Computed values

Compound & Space group & Case & Functional & Calculated band gap E_g [eV] \\
\hline
ordered In0.375Al0.625N & P3m1, trigonal & +1.5% uniaxial strain along [0001] & PBE0@PBE & 2.01 \\